Computed values

At the transition-state theory on optB88-vdW//r²SCAN+rVV10 level, the reaction O-H* + SiHCl3 → O-SiHCl2* + HCl on methylated amorphous SiO$_2$ as a model for SiOCH, with 2.8 Si–CH$_3$ nm⁻² and 1.4 OH nm⁻² (1.45 nm² cell, gas at 10 Pa) (remark: r2SCAN+rVV10 missed its lab check on sticking probabilities; a higher saddle may lie on the way; one patch of a glass that a learned potential made; the slab may have a lower form) shows a Arrhenius activation energy of the reaction from the adsorbed state (250 °C) of 0.92 eV, a log10 of the rate constant of the reaction from the adsorbed state in s⁻¹ (250 °C) of 2.4, a log10 of the reverse rate constant in s⁻¹ (250 °C) of -0.4 and a log10 of the reaction probability per collision (250 °C) of -8.4.